Calculated properties

- C-type Y2O3, complex formed by a zirconium-for-yttrium substitution and a fluorine-for-oxygen substitution (Zr_Y–F_O), charge +1, spin 1/2, on the Y site with 6 O at a mean 2.28 Å, about C1 symmetry, nucleus: Y with 6 O at 2.24 to 2.33 Å, 3.62 Å from the atom with the most spin: DD-PBE0 on HSE06 geometries (remark: hardly checked against measurements for such a metal; the isotropic part lacks core polarization) A_iso(⁸⁹Y) -2.08 MHz, anisotropic ⁸⁹Y hyperfine parameter b (A∥ = a + 2b) -1.46 MHz